ligand-dissociation step Rh(cyclo[CH₂CH₂CHCHCH₂CHCHCH])* ⟶ Rh* + cyclo[CH₂CH₂CHCHCH₂CHCHCH]* at the Rh(111) surface | rev-vdW-DF2 (remark: this method missed its lab check; a much lower path may exist; DFT didn't follow the whole path) | activation energy from the adsorbed reactant 1.14 eV
monoclinic InGaZnO₄ (P2/m, No. 10), Si_Ga–Oᵢ, with its cations ordered, in its lowest form at each charge | HSE06 (remark: the pair may not be bound; the supercell may bias an open shell's anisotropy; not checked against measurements) | gradient of formation energy against tensile biaxial strain, (001) plane, charge +2, p-type limit (EF at VBM) 176 meV/% | formation energy strain slope, uniaxial tension ∥ [100], q = +2, EF − E_VBM = 0 16 meV/%
RbTaO₃ in its perovskite form, stress-free, space group Pm-3m, pseudocubic axes a ≤ b ≤ c, single domain at 0 K and fixed strain | LDA (remark: the same calculation in r2SCAN+rVV10 missed its lab check; a very soft mode makes the permittivity uncertain along one axis; functionals disagree over twofold along one direction; functionals disagree on whether it's polar; the soft mode is very sensitive to the pseudopotentials) | static relative permittivity εr (lowest principal value) 930 | intermediate principal component of the diagonalized static dielectric tensor 1140 | static dielectric constant κ along the highest-permittivity principal axis 1140
Hf₀.₅Zr₀.₅O₂:Te (Pca2₁, Te on 6.25% of cation sites), stress-free, one quasi-random Hf15Zr15Te2O64 cell, uniform polarization reversal with oxygen crossing the cation planes, through Pbcm | r2SCAN+rVV10 (remark: not checked against measurements) | energy barrier to polarisation reversal, ΔEb 158.4 meV per formula unit | energy offset of the reversed-polarization state from the starting state, without dopant migration 0.7 meV per formula unit | spontaneous polarization Ps (half the switched charge along c) 70.6 μC/cm2
organosilicate glass (SiCOH) with two methyl groups to three Si (modelled as Si27C18O45H54), reaction Si-O + HCl → Si-Cl + H-O of one molecule with one Si-O bond, at one 1.63 Å bond picked for a low transition state, with the attacked Si bonded to 3 O and 1 C, and the leaving O to 2 Si at an angle of 140° to the bond | transition-state theory on r2SCAN+rVV10 (remark: not checked against measurements; the glass is a bond-switching model; rough, as the saddle's unstable mode wasn't resolved; no tunnelling or back reaction) | log10 prefactor (s⁻¹, incl. ZPE term, 25 °C) 10.4 | log10 of the rate constant in s⁻¹ from the pre-reaction complex at 400 °C 2.0 | log10 of the rate in s⁻¹, normalized per bond, at the equilibrium gas loading for 1 bar and 400 °C -2.0 | log10 prefactor (s⁻¹, incl. ZPE term, 400 °C) 11.0 | log10 of the rate constant in s⁻¹ from the pre-reaction complex at 900 °C 6.0 | log10 of the rate in s⁻¹, normalized per bond, at the equilibrium gas loading for 1 bar and 900 °C 1.1
zb-Al₀.₆₇Sc₀.₃₃N:O (12.5% of anion sites) with compensating cation vacancies (4.17% of cation sites), stress-free, one quasi-random Al30Sc16N42O6 cell | PBEsol (remark: not checked against measurements) | E − Ewz 106.6 meV per formula unit
zinc-blende SiGe (F-43m), vacancy of Si next to interstitial H, an ordered alloy, charge -1, spin 1, about C3v symmetry, nucleus: Ge with 4 Si at 2.40 Å, 4.06 Å from the atom with the most spin, mean of 3 alike | DD-PBE0 on HSE06 geometries | N↑ − N↓ in the atom's Voronoi cell 0.025 electrons
bond scission of adsorbed SiH₂F₂ that gives SiH₂F* and F* on molybdenum (110) | rev-vdW-DF2 (remark: not checked against measurements) | ΔE_rxn (species adsorbed separately) 0.02 eV
Cu₂O(100) with 5.6 bridging OH per 100 Å² (model for the native oxide on copper), reaction Ru(cymene)(chd) → Ru(cymene)* + chd (with one of the surface's OH pulled off it and onto the Ru in the product's settled form; Ru(cymene)(chd) = (1,3-cyclohexadiene)(p-cymene)ruthenium), 1.43 nm² cell, gas at 10 Pa | transition-state theory on HSE06-D3(BJ)//r2SCAN+rVV10 (remark: r2SCAN+rVV10 missed its lab check on sticking probabilities; a higher saddle may lie on the way; a lower path may exist; the saddle may be that of another motion; with estimated vibrations) | lg(k_rev/s⁻¹), T = 250 °C 3.7 | decadic logarithm of the reaction probability per incident molecule at 250 °C -19.5
a shorted capacitor of wurtzite AlN (0001) between Si-ended NiSi2(111) electrodes, 8 cation planes thick, fluorite-type NiSi2 strained to fit the film, abrupt single-domain model | PBEsol on r2SCAN+rVV10 geometries (remark: not checked against measurements; the electrode is strained by up to 5.8%; an electrode reconstructed) | electric field across the film thickness (negative when opposing the polarisation) 5.2 MV/cm
C2_ads → 2 C_ads on IrAl(110) (Al/Ir-term.) | RPBE//rev-vdW-DF2 (remark: not checked against measurements) | ΔE_rxn (species adsorbed separately) 1.60 eV
ZrO2 (Pca21), Pt on Zr's site | G0W0@r2SCAN + r2SCAN relaxation energies (remark: spin-orbit coupling matters here, and is left out; less sure for a partly filled d or f shell; the host's gap may be too narrow; not converged with the cell's size; not checked against measurements) | transition level ε(+1/0) measured from the VBM 1.00 eV | transition level ε(−2/−4) measured from the VBM 3.99 eV
non-crystalline HfO₂ with an areal fluorine density of 6.7 atoms nm⁻², butanethiol adsorbed, 1.19 nm² cell | transition-state theory on HSE06-D3(BJ)//r2SCAN+rVV10 (remark: not checked against measurements; includes a rearrangement of the surface; one patch of a glass that a learned potential made; the slab has a lower form) | Arrhenius activation energy of molecular desorption at 250 °C 1.38 eV | common logarithm of k_des in s⁻¹ for the molecularly adsorbed species leaving intact at 150 °C 1.5 | common logarithm of k_des in s⁻¹ for the molecularly adsorbed species leaving intact at 250 °C 4.7 | common logarithm of k_des in s⁻¹ for the molecularly adsorbed species leaving intact at 350 °C 6.8 | common logarithm of k_des in s⁻¹ for the molecularly adsorbed species leaving intact at 450 °C 8.3
amorphous SiO₂ film surface with an areal OH density of 4.1/nm², reaction [C2H2N3]* + HfCl4 → Cl* + [C2H2N3]HfCl3 at a full inhibitor layer of 1,2,4-triazole (bound by triazole + OH* → C2H2N3* + H2O; 3.4 per nm²), 1.45 nm² cell | HSE06-D3(BJ)//r2SCAN+rVV10 (remark: not checked against measurements; one patch of a glass that a learned potential made; the slab has a lower form) | ΔE_rxn (separated reactants → adsorbed products) -0.79 eV | reaction energy to the fully separated products, referenced to the separated reactants 0.21 eV
cubic AlAs (F4̄3m, No. 216), shear displacement of 1/6[112̄] across the (111) slip plane, in the glide set, under 3% tensile strain along the plane's normal, counting the work against that constant stress | LDA on r2SCAN geometries (remark: not checked against measurements) | unstable stacking energy, atoms relaxed only perpendicular to the fault plane 1232 mJ/m² | γ-surface energy at the full slip vector, atoms relaxed only perpendicular to the slip plane 11.8 mJ/m²
non-crystalline In–Ga–Zn oxide with [In]:[Ga]:[Zn] = 2:3:1, O atom (bonded to 2 In and 1 Ga; 3.16 Å from the defect) (the higher in shift of 2 such) at interstitial H (charge +1; as a hydroxyl; nearest metals In at 2.7 Å, In at 2.8 Å, In at 2.9 Å, In at 2.9 Å and In at 3.0 Å) | r2SCAN (remark: not checked against measurements; a learned potential made the glass; without the cell's charged background, about 0.2 eV higher per unit of positive charge; with the core hole its sign may differ) | initial-state O 1s core-level binding energy shift relative to the O average in the defect-free film 0.15 eV | O 1s BE shift (initial state only, same atom, defective minus pristine) 0.12 eV
substitutional O at the N site in an amorphous SiO₂ stack between TiN(001) electrodes with 1.7 extra O/nm², in the electrode's outer plane at interface 1, at a site bonded to 5 Ti, 8.6×10¹³ per cm² | LAK (remark: one site in one model; not checked against measurements) | defect formation energy for electrons exchanged with the electrode Fermi level, with respect to O₂ and N₂ molecules -2.24 eV
gaseous FeCl2(CO), name: carbonyldichloroiron | ωB97M-V//ωB97X-D3(BJ) | spin multiplicity of the ground state 5
W + Au system (two neutral atoms in free space), lowest electronic state found, relative to the separate atoms | scalar-relativistic r2SCAN (remark: not checked against measurements; lacks spin-orbit coupling, which matters here) | interatomic potential energy U(r) at r = 1.1 Å 192.5 eV | interatomic potential energy U(r) at r = 1.2 Å 120.6 eV | interatomic potential energy U(r) at r = 1.3 Å 76.18 eV | interatomic potential energy U(r) at r = 1.4 Å 48.34 eV | interatomic potential energy U(r) at r = 1.5 Å 30.45 eV | interatomic potential energy U(r) at r = 1.6 Å 18.65 eV
2H-WSe₂ (space group P63/mmc) doped with 2.0×10²¹ cm⁻³ tantalum occupying 12.5% of the tungsten sites, bulk layered crystal, periodic array of neutral dopants, at the undoped r2SCAN+rVV10 lattice, no spin-orbit coupling | TASK on r2SCAN+rVV10 geometries (remark: not checked against measurements) | computed undoped band-gap energy Eg0 1.395 eV
antipolar Pbca phase of Hf₀.₅Zr₀.₅O₂ with Lu substituted on 12.5% of the cation sites and 3.12% of the O sites vacant for charge compensation, stress-free, one quasi-random Hf14Zr14Lu4O62 cell | LDA (remark: not checked against measurements) | min(apc, bpc, cpc) 5.015 Å | intermediate edge length of the pseudocubic cell 5.056 Å | pseudocubic long-axis length 5.183 Å
the gas-phase dissociative electron attachment e⁻ + FSO3H → OSFO2⁻ + H, parent molecule: fluorosulfonic acid | r2SCAN-D4//ωB97X-D3(BJ) (remark: not checked against measurements) | thermodynamic energy threshold E_thr at 0 K -0.54 eV
beta-NiAl, Ga_Ni center | RPBE (remark: not checked against measurements) | defect relaxation volume 7.1 Å^3 | slope of the defect formation energy versus biaxial strain in the (001) plane (tensile positive) -46 meV/% | formation energy change per unit tensile strain under [100] uniaxial stress -14 meV/%
clean α-Al₂O₃(0001), I atom (bonded to Al of the surface; one of 2 alike) of reacted SiH2I2 (split into SiH (on O), H (on Al) and 2 × I (on Al)), coverage 0.73 per nm² | PBEsol ΔSCF on r2SCAN+rVV10 geometries (remark: its lab check passed, but had no case like this; other products may be lower) | I 3d5/2 binding energy (referenced to the vacuum level of the adsorbate-free surface, calibrated to one measured line) 623.75 eV